Computed values

InGaSSe (space group P-6m2) / rVV10 / Voigt–Reuss–Hill shear modulus 15.99 GPa / VRH Young's modulus 40.92 GPa / elastic modulus C11 77.40 GPa / elastic modulus C12 24.10 GPa
Ni2GeSi (100) (space group P21), 9.3 Å film / DFT (PBE) / surface energy σ 0.57 J/m²
ScCoTe (110) (space group F-43m), 8.6 Å film / PET-OMat-S (machine-learned potential) / surface energy σ 1.08 J/m²
W3S4Se2 (space group Cm), sheet, 2 layers / HSE06@PBE (remark: doubtful) / E_vac − E_CBM 4.14 eV
wurtzite AlAs (10-10), 10.4 Å film / LAK / ionization potential (IP) 5.65 eV [lab value: AlAs (F-43m): ionisation energy 6 eV]
Hg4ZnSe5 (space group Cm), neutral Se vacancy (site 3 of 5), 30-atom cell, from the pure elements / WC (remark: doubtful: it includes the strain energy of another functional's geometry) / formation energy E_f 2.33 eV
Heusler ScCu2In (space group Fm-3m), Al substituting for In, 1 in 8 / r2SCAN meta-GGA (remark: doubtful) / substitution energy E_sub -0.34 eV
GeSi5 (space group Imm2), (100) surface, 5.8 Å film, hydrogen-capped / DFT (PBEsol) / ionization potential (IP) 4.72 eV
SnGe5 (space group P3m1), neutral Sn vacancy defect (v_Sn), 24-atom cell / r2SCAN meta-GGA / avg. 1NN radial relaxation around the defect (+ outward, − inward) -0.289 Å / displacement d_max of the most displaced host atom 0.449 Å
L12 TiNi3 (space group Pm-3m) / DFT (PBEsol) (remark: doubtful) / average DOS within approximately ±0.4 eV of the Fermi level 0.275 states/eV per atom
GaAl7As4Sb4 (space group P1), neutral As vacancy defect (v_As) (site 2 of 4), 32-atom cell, from the pure elements / PET-OMat-S (machine-learned potential) / formation energy E_f 3.14 eV
Ga2TeSe (space group P3m1), sheet, 2 layers / DFT-LDA (remark: doubtful) / E_vac − E_CBM 4.78 eV
In4GaAlP6 (space group P1), Mg on the In site (Mg_In) (site 1 of 4), 1 in 16 / vdW-DF2 (remark: doubtful: it includes the strain energy of another functional's geometry) / substitution energy E_sub -0.60 eV
In2AlPAs2 (space group Cm), (010) surface, 8.2 Å film / DFT-LDA / calculated band gap E_g 1.15 eV
RuNiAl2 (space group Fm-3m), neutral antisite Ru on the Ni sublattice (Ru_Ni), 32-atom cell / r2SCAN+rVV10 / average DOS within approximately ±0.4 eV of the Fermi level 0.246 states/eV per atom
orthorhombic NiSi (001) (space group Pnma), 13.8 Å film / r2SCAN meta-GGA / E_vac − E_F 4.51 eV [lab value: NiSi (Pnma): work function 4.82 eV]
Cd3HgSe2S2 (space group Pm) / PET-MAD-S 1.6+D3(BJ) (machine-learned potential) / formation energy -0.66 eV/atom
SnGeSi2O8 (space group Cmm2), neutral O vacancy defect (v_O) (next to 1 Ge, 1 Si and 1 Sn), 24-atom cell, from the pure elements / DFT (PBE) (remark: doubtful: it includes the strain energy of another functional's geometry) / formation energy E_f 3.95 eV
WMoSe4 (space group P-6m2), Sb on the W site (Sb_W), 1 in 4 / PET-OMat-S (machine-learned potential) (remark: doubtful: it includes the strain energy of another functional's geometry) / substitution energy E_sub 4.23 eV
Pd3P, (010) film, about 7 Å thick, with Au for the outermost Pd / DFT (PBE) / calculated band gap E_g 0.00 eV
BaSrO2 (11-20) (space group R-3m), 9.6 Å film / vdW-DF-cx (remark: doubtful: it includes the strain energy of another functional's geometry) / surface energy σ 1.31 J/m²
MnS (space group R-3m) / DFT (PBE) / maximum site-projected spin moment 4.143 Bohr magnetons [lab value: MnS (α, Fm-3m): ordered moment 5 μB (for Mn, 4.2 K)]
Al2GaP2As (space group P3m1) / HSE06@PBE / calculated band gap E_g 1.86 eV
TiSi3O8 (space group C222) / DFT (PBEsol) (remark: doubtful) / m_h* (harmonic average over directions) 2.323 m_e